DFT results

compound; space group; method; remark; result; experiment
NiP₄Si; P2/m, #10; r2SCAN meta-GGA; -; enthalpy of formation -0.25 eV per atom; -
BrGaI₃Na; P2₁/c, #14; r²SCAN+rVV10; -; "mean refractive index change per unit pressure 85.24 10⁻³ per GPa; stress-optical constant C_max 49.78 per TPa; maximum acousto-optic figure of merit M2 for longitudinal waves 232.7 10⁻¹⁵ s³/kg; maximum Brillouin figure of merit n⁷p²/(ρv) 978.6 10⁻⁹ m² s/kg"; -
CaIn₂Ni; Cmcm, #63; r2SCAN meta-GGA; -; "width of the energy window where the principal components of Re ε differ in sign 0.00 eV; CIELAB chroma 3; CIE L* 77; redness (a*) 0.00; b* value -3; minimum principal-axis plasma energy ħω_p,min 3.68 eV"; -
sodium hexachloroplumbate(IV) (Na₂PbCl₆); P312, #149; r²SCAN+rVV10; -; "ρ 3.27 g/cc; atomization energy per atom 2.92 eV per atom"; -
BaLuPd2P2; P63/mmc; r²SCAN, for the best-conducting or the mean polarisation; above a zero of ε1 at 1.49 eV that is too damped to count; energy of the first plasmon for the polarisation of highest conductivity or averaged over polarisations 12.94 eV; -
OSeZr; P2₁3, #198; r2SCAN meta-GGA; -; total magnetic moment per atom 0.00 μB/atom; -
indium trifluoride (InF₃); Imma, #74; HSE06 hybrid DFT; -; calculated minimum vertical gap between the valence and conduction bands 6.32 eV; InF3 (R-3c): band gap = 8.2 eV
CsF₄Lu; P4/nmm, #129; r2SCAN meta-GGA; without LO-TO splitting; top zone-centre optical mode 569 cm^-1; -
CaMg2In; Fm-3m; a learned potential, harmonic, on a structure that the potential relaxed and DFT didn't; -; "lowest Γ-point optical phonon frequency from a machine-learned potential (negative if imaginary) 107 cm^-1; ML-potential frequency of the top Gamma-point phonon excluding the LO shift 237 cm^-1; lowest vibrational wavenumber among modes that double the unit cell (machine-learned force field, negative when imaginary) -6 cm^-1; phonon ω_max (MLIP) 249 cm^-1"; -
barium hexaselenodiphosphate(IV) (Ba₂P₂Se₆); P2₁/c, #14; r²SCAN+rVV10; -; total magnetic moment per atom 0.00 μB/atom; -
LuMgRh₂; Fm3̄m, #225; r²SCAN+rVV10; -; "volume-normalized absorption cross-section of a small spherical particle in water, averaged over λ = 700–1350 nm 4.4 μm² per μm³; volume-normalized absorption cross-section of a small spherical particle in water, averaged over λ = 400–700 nm 25.3 μm² per μm³"; -
GeRh₃; Pm3̄m, #221; r2SCAN meta-GGA; -; "ρ 11.44 g/cc; decomposition energy ΔEd (compound minus competing phases) 148 meV atom⁻¹; atomization energy per atom 5.25 eV per atom; N(EF) 1.18 per eV per atom"; -